{"compound": "TiNbW2S4Se4", "space_group": "P-6m2", "method": "r2SCAN+D3(BJ)-ATM", "electronic DOS in a window of about ±0.4 eV centered on the Fermi energy [states/eV per atom]": 0.419}
{"compound": "Ga2SeS", "space_group": "#156", "system": "2D slab, number of layers: 4", "method": "HSE06", "calculated band gap Eg [eV]": 2.25}
{"compound": "L21 NbRu2Al(110)", "system": "6.6 Å slab", "method": "PBEsol", "electron work function [eV]": 4.62}
{"compound": "ZnGeN2(11-20)", "space_group": "#156", "system": "6.4 Å slab", "method": "PBE", "ionization energy [eV]": 5.37}
{"compound": "TiGe2O6(001)", "space_group": "#5", "system": "17.3 Å slab", "method": "PBEsol", "surface energy γ [J/m²]": 0.52}
{"compound": "SnSi2Ge3", "space_group": "#119", "method": "GLLB-SC", "hole effective mass (harmonic mean over directions) [mₑ]": 0.103}
{"compound": "CrSiTe3", "system": "neutral Cr-on-Si antisite in a sheet, 30-atom cell", "method": "PBE", "calculated widest DOS gap near the Fermi level EF [eV]": 0.262, "calculated occupied-unoccupied gap [eV]": 0.262}
{"compound": "W2MoS6", "space_group": "#8", "system": "2D slab, 1 monolayer", "method": "optB88-vdW", "EA [eV]": 4.12}
{"compound": "SrAl2Si2", "space_group": "#164", "system": "point defect Cd_Al, 1 of 12 replaced", "method": "LDA", "electronic DOS in a window of about ±0.4 eV centered on the Fermi energy [states/eV per atom]": 0.187}
{"compound": "InGa5As6", "space_group": "#156", "method": "HSE06", "calculated widest DOS gap near the Fermi level EF [eV]": 0.878, "calculated occupied-unoccupied gap [eV]": 0.878}
{"compound": "Li3Zn2SbO6", "space_group": "C2/m", "method": "PBE0@PBE", "calculated direct band gap [eV]": 5.155}
{"compound": "3C-GaP(110)", "system": "9.6 Å slab", "measured": "bulk GaP (sphalerite, F-43m): band gap = 2.24 eV (298 K)", "method": "r2SCAN", "calculated band gap Eg [eV]": 1.22}
{"compound": "SrZrTe6", "space_group": "#38", "system": "2D slab, 1 monolayer", "method": "PBE+D3(BJ)", "remark": "doubtful", "cleavage energy Ecl [J/m²]": 0.55}
{"compound": "CoNiIrSi6", "space_group": "#44", "method": "r2SCAN+rVV10", "electronic DOS in a window of about ±0.4 eV centered on the Fermi energy [states/eV per atom]": 0.234, "ΔH_mix relative to CoNi2Si6 (Immm) and CoIr2Si6 (Immm) [meV atom⁻¹]": -7.328}
{"compound": "diamond-cubic Ge", "space_group": "#227", "measured": "longitudinal speed of sound = 5.5 km/s (single crystal), transverse speed of sound = 3.1 km/s (293 K), Debye temperature = 370 K (diamond structure, approximate value)", "method": "SevenNet-0 (machine-learned potential)", "vL (polycrystal) [km/s]": 3.395, "S-wave velocity of the polycrystalline material [km/s]": 1.504, "Debye temperature (elastic) [K]": 175.8}
{"compound": "TiSiO4", "space_group": "#65", "method": "LDA", "formation energy per atom [eV/atom]": -3.17}
{"compound": "YTaO4", "space_group": "I-4m2", "system": "(100) surface, 4.0 Å film", "method": "PBEsol", "remark": "doubtful: it includes the strain energy of another functional's geometry", "surface energy γ [J/m²]": 0.63}
{"compound": "ZrNbCN", "space_group": "#123", "system": "point defect P_C, biaxially strained by +3.6% in the ordered crystal's own (001) plane, 1 out of 8", "method": "WC", "remark": "doubtful: it includes the strain energy of another functional's geometry", "substitution energy E_sub [eV]": 0.42}
{"compound": "MgHg4S5", "space_group": "#119", "method": "PBE+D3", "hole effective mass (harmonic mean over directions) [mₑ]": 0.133}
{"compound": "RbCu4S3", "space_group": "#123", "system": "point defect La_Rb, 1 of 4 replaced", "method": "PET-MAD-S 1.6 (machine-learned potential)", "substitution energy E_sub [eV]": -1.95}
{"compound": "orthorhombic GeS", "space_group": "Pnma", "measured": "band gap = 1.77 eV (298 K)", "method": "vdW-DF-cx", "calculated band gap Eg [eV]": 1.00}
{"compound": "HgZnS2", "space_group": "#8", "system": "point defect Br_S (site 3 of 6), 1 of 18 replaced", "method": "PBEsol", "substitution energy E_sub [eV]": 0.65}
{"compound": "CsKSnCl6", "space_group": "F-43m", "method": "PBE", "average volume per atom [A^3/atom]": 31.9}
{"compound": "2H delafossite GaCuO2", "system": "neutral point defect V_O, 32-atom supercell, elemental reference states", "method": "PBE+D4", "remark": "doubtful: it includes the strain energy of another functional's geometry", "defect formation energy [eV]": 4.58}
{"compound": "anti-rutile Ti2N", "method": "PBEsol", "electronic DOS in a window of about ±0.4 eV centered on the Fermi energy [states/eV per atom]": 0.505}
{"compound": "Si2C", "space_group": "#44", "method": "PBE", "average volume per atom [A^3/atom]": 13.1}
{"compound": "TaTe4(110)", "space_group": "#124", "system": "14.1 Å slab", "method": "PBE", "mean distance to the closest neighbouring atom [Å]": 2.853, "slab thickness d between the centres of the outermost atoms [Å]": 13.43, "minimum distance between any two atoms [Å]": 2.768}
{"compound": "Fe3Ni2(0001)", "space_group": "#166", "system": "8.1 Å slab", "method": "r2SCAN", "remark": "doubtful: it includes the strain energy of another functional's geometry", "surface energy γ [J/m²]": 2.32}
{"compound": "LaYO3", "space_group": "#12", "method": "LDA", "a-axis length [Å]": 13.23, "lattice parameter b [Å]": 3.729, "length of lattice vector c [Å]": 6.555, "D_calc [g/cm3]": 6.491, "mean distance to the closest neighbouring atom [Å]": 2.260, "β (conventional cell) [degrees]": 119.3}
{"compound": "wurtzite GaAs(11-20)", "space_group": "#186", "system": "10.0 Å slab", "measured": "GaAs (zinc-blende, F-43m): surface energy = 0.86 J/m² ((110) face)", "method": "PBEsol", "surface energy γ [J/m²]": 0.60}
{"compound": "Na3AlGeSe(010)", "space_group": "#46", "system": "13.8 Å slab", "method": "PBEsol", "ionization energy [eV]": 2.65}
{"compound": "MnAu", "space_group": "#221", "system": "point defect Cr_Mn, 1 of 16 replaced", "method": "PBEsol", "remark": "not the ground state", "a-axis length [Å]": 3.149, "mean distance between the dopant and its 8 nearest neighbours [Å]": 2.737, "relative change in volume per atom [%]": -0.660}